Calculated properties

monoclinic ZrO2 in P21/c, No. 14, substitutional chlorine impurity at the oxygen site (ClO), charge 0, spin 1/2, on the O site with 3 Zr at a mean 2.09 Å, about C1 symmetry, nucleus: Zr with 7 O at 2.06 to 2.30 Å, 5.58 Å from the atom with the most spin / DD-PBE0 on HSE06 geometries (remark: hardly checked against measurements for such a metal; the orbital term is left out, and may be large; the isotropic part lacks core polarization) / b(⁹¹Zr) (axial hf coupling, A∥ = a + 2b): 0.32 MHz